Simulation summary

According to CCSD(T)//ωB97X-D3(BJ), the gas-phase ion-pair formation e⁻ + As(OEt) → As⁻ + OEt⁺ (rearranged) + e⁻ (remark: not checked against measurements) has a thermochemical threshold energy at 0 K of 8.26 eV.